Computed values

formula & symmetry & system & theory & remark & result \\
\hline
AuSr2P & P21/m, monoclinic & electron transport & r2SCAN + spin-orbit coupling & The undoped crystal's own electrons and holes change the coefficient by 10 μV/K or more up to 10¹⁸ per cm³ at 900 K, and the second set's often at heavier doping and lower temperature too. Those values hang on the gap, and on giving electrons and holes the same relaxation time. r2SCAN usually makes a gap too narrow. HSE06 gives these bands a gap of 1.18 eV & peak τ-scaled power factor σS²/τ at 600 K under the constraint abs(S) ≥ 100 μV K⁻¹ 20 ×10¹⁰ W/(m K² s) \\
Sn2SrO3 & Pcca, orthorhombic & hole carriers & HSE06 + spin-orbit coupling & - & peak τ-scaled power factor σS²/τ at room temperature under the constraint abs(S) ≥ 100 μV K⁻¹ 5.2 ×10¹⁰ W/(m K² s) \\
PtK2C2 & P-3m1, trigonal & electron transport & r2SCAN + spin-orbit coupling & The undoped crystal's own electrons and holes change the coefficient by 10 μV/K or more up to 10¹⁸ per cm³ at 600 K and up to 10¹⁹ at 900 K, and the second set's often at heavier doping and lower temperature too. Those values hang on the gap, and on giving electrons and holes the same relaxation time. r2SCAN usually makes a gap too narrow. HSE06 gives these bands a gap of 1.32 eV & maximum power factor divided by relaxation time at room temperature 11 ×10¹⁰ W/(m K² s); maximum power factor divided by relaxation time at 600 K 31 ×10¹⁰ W/(m K² s); maximum power factor divided by relaxation time at 900 K 52 ×10¹⁰ W/(m K² s) \\
BaAsF7 & P-1, triclinic & electron transport & r2SCAN + spin-orbit coupling & - & maximum power factor divided by relaxation time at room temperature 4.0 ×10¹⁰ W/(m K² s); maximum power factor divided by relaxation time at 600 K 9.9 ×10¹⁰ W/(m K² s); maximum power factor divided by relaxation time at 900 K 15 ×10¹⁰ W/(m K² s) \\
MgCdTeSe & I212121 & holes & r2SCAN + spin-orbit coupling & - & maximum power factor divided by relaxation time at room temperature 11 ×10¹⁰ W/(m K² s); maximum power factor divided by relaxation time at 600 K 34 ×10¹⁰ W/(m K² s); maximum power factor divided by relaxation time at 900 K 52 ×10¹⁰ W/(m K² s) \\
Cd(N2H5)2(SO4)2 & P-1 & holes & r2SCAN + spin-orbit coupling & - & maximum power factor divided by relaxation time at room temperature 11 ×10¹⁰ W/(m K² s); maximum power factor divided by relaxation time at 600 K 17 ×10¹⁰ W/(m K² s); maximum power factor divided by relaxation time at 900 K 18 ×10¹⁰ W/(m K² s) \\
ZnMgSeS & R3m, rhombohedral & hole carriers & HSE06 + spin-orbit coupling & - & peak τ-scaled power factor σS²/τ at 600 K under the constraint abs(S) ≥ 100 μV K⁻¹ 16 ×10¹⁰ W/(m K² s) \\
Ba4Zr3TiO12 & P4/mmm & electrons & r2SCAN + spin-orbit coupling & - & maximum power factor divided by relaxation time at room temperature 3.5 ×10¹⁰ W/(m K² s); maximum power factor divided by relaxation time at 600 K 6.7 ×10¹⁰ W/(m K² s); maximum power factor divided by relaxation time at 900 K 9.5 ×10¹⁰ W/(m K² s) \\
MoAgO3F & P21/m, monoclinic & electron transport & r2SCAN + spin-orbit coupling & - & maximum power factor divided by relaxation time at room temperature 20 ×10¹⁰ W/(m K² s); maximum power factor divided by relaxation time at 600 K 34 ×10¹⁰ W/(m K² s); maximum power factor divided by relaxation time at 900 K 34 ×10¹⁰ W/(m K² s) \\
MgHgCd2S4 & I-42m & electrons & r2SCAN + spin-orbit coupling & - & maximum power factor divided by relaxation time at room temperature 1.7 ×10¹⁰ W/(m K² s); maximum power factor divided by relaxation time at 600 K 4.7 ×10¹⁰ W/(m K² s); maximum power factor divided by relaxation time at 900 K 8.4 ×10¹⁰ W/(m K² s) \\
Ti3TeO8 & P1 & holes & r2SCAN + spin-orbit coupling & The holes are so heavy that they may hop rather than move in bands, which the calculation assumes & maximum power factor divided by relaxation time at room temperature 8.4 ×10¹⁰ W/(m K² s); maximum power factor divided by relaxation time at 600 K 8.6 ×10¹⁰ W/(m K² s); maximum power factor divided by relaxation time at 900 K 7.1 ×10¹⁰ W/(m K² s) \\
HfNI & R-3m & electrons & HSE06 + spin-orbit coupling & - & maximum power factor divided by relaxation time at room temperature 12 ×10¹⁰ W/(m K² s); maximum power factor divided by relaxation time at 600 K 24 ×10¹⁰ W/(m K² s); maximum power factor divided by relaxation time at 900 K 36 ×10¹⁰ W/(m K² s) \\
copper(I) phosphate & P-3m1, trigonal & electron transport & HSE06 + spin-orbit coupling & - & maximum power factor divided by relaxation time at room temperature 9.1 ×10¹⁰ W/(m K² s); maximum power factor divided by relaxation time at 600 K 20 ×10¹⁰ W/(m K² s); maximum power factor divided by relaxation time at 900 K 30 ×10¹⁰ W/(m K² s) \\
C2H3CuN4 & P21/c & holes & HSE06 + spin-orbit coupling & - & maximum power factor divided by relaxation time at room temperature 15 ×10¹⁰ W/(m K² s); maximum power factor divided by relaxation time at 600 K 18 ×10¹⁰ W/(m K² s); maximum power factor divided by relaxation time at 900 K 16 ×10¹⁰ W/(m K² s) \\
Ag2HfB2O6 & C2/m, monoclinic & hole carriers & r2SCAN + spin-orbit coupling & - & maximum power factor divided by relaxation time at room temperature 12 ×10¹⁰ W/(m K² s); maximum power factor divided by relaxation time at 600 K 25 ×10¹⁰ W/(m K² s); maximum power factor divided by relaxation time at 900 K 29 ×10¹⁰ W/(m K² s) \\
Tl2SrSe2O8 & R-3m, rhombohedral & electron transport & HSE06 + spin-orbit coupling & - & maximum power factor divided by relaxation time at room temperature 12 ×10¹⁰ W/(m K² s); maximum power factor divided by relaxation time at 600 K 28 ×10¹⁰ W/(m K² s); maximum power factor divided by relaxation time at 900 K 40 ×10¹⁰ W/(m K² s) \\
BiP3O9 & P21/c & electrons & HSE06 + spin-orbit coupling & - & maximum power factor divided by relaxation time at room temperature 9.0 ×10¹⁰ W/(m K² s); maximum power factor divided by relaxation time at 600 K 17 ×10¹⁰ W/(m K² s); maximum power factor divided by relaxation time at 900 K 20 ×10¹⁰ W/(m K² s) \\
GaAuMg2Se4 & I-42m, tetragonal & hole carriers & HSE06 + spin-orbit coupling & - & maximum power factor divided by relaxation time at room temperature 23 ×10¹⁰ W/(m K² s); maximum power factor divided by relaxation time at 600 K 36 ×10¹⁰ W/(m K² s); maximum power factor divided by relaxation time at 900 K 44 ×10¹⁰ W/(m K² s) \\
ScO2 & C2/m & electrons & r2SCAN + spin-orbit coupling & - & maximum power factor divided by relaxation time at room temperature 20 ×10¹⁰ W/(m K² s); maximum power factor divided by relaxation time at 600 K 41 ×10¹⁰ W/(m K² s); maximum power factor divided by relaxation time at 900 K 56 ×10¹⁰ W/(m K² s) \\
Sr2H3I & P-3m1, trigonal & electron transport & r2SCAN + spin-orbit coupling & - & maximum power factor divided by relaxation time at room temperature 38 ×10¹⁰ W/(m K² s); maximum power factor divided by relaxation time at 600 K 96 ×10¹⁰ W/(m K² s); maximum power factor divided by relaxation time at 900 K 140 ×10¹⁰ W/(m K² s) \\
SnCdSbAs & I212121, orthorhombic & electron transport & HSE06 + spin-orbit coupling & - & maximum power factor divided by relaxation time at room temperature 0.93 ×10¹⁰ W/(m K² s); maximum power factor divided by relaxation time at 600 K 5.0 ×10¹⁰ W/(m K² s); maximum power factor divided by relaxation time at 900 K 12 ×10¹⁰ W/(m K² s) \\
CaMg2(SO4)3 & P63/m & electrons & r2SCAN + spin-orbit coupling & - & maximum power factor divided by relaxation time at room temperature 3.3 ×10¹⁰ W/(m K² s); maximum power factor divided by relaxation time at 600 K 8.5 ×10¹⁰ W/(m K² s); maximum power factor divided by relaxation time at 900 K 13 ×10¹⁰ W/(m K² s) \\
HgCu2SiTe3Se & Cm, monoclinic & electron transport & r2SCAN + spin-orbit coupling & The undoped crystal's own electrons and holes change the coefficient by 10 μV/K or more up to 10¹⁸ per cm³ at 300 K, up to 10¹⁹ at 600 K and up to 10¹⁹ at 900 K, and the second set's often at heavier doping and lower temperature too. Those values hang on the gap, and on giving electrons and holes the same relaxation time. r2SCAN usually makes a gap too narrow. HSE06 gives these bands a gap of 0.59 eV & maximum power factor divided by relaxation time at room temperature 2.8 ×10¹⁰ W/(m K² s); maximum power factor divided by relaxation time at 600 K 11 ×10¹⁰ W/(m K² s); maximum power factor divided by relaxation time at 900 K 22 ×10¹⁰ W/(m K² s) \\
Au2MgO4 & I41/a, tetragonal & electron transport & HSE06 + spin-orbit coupling & - & maximum power factor divided by relaxation time at room temperature 9.8 ×10¹⁰ W/(m K² s); maximum power factor divided by relaxation time at 600 K 22 ×10¹⁰ W/(m K² s); maximum power factor divided by relaxation time at 900 K 27 ×10¹⁰ W/(m K² s) \\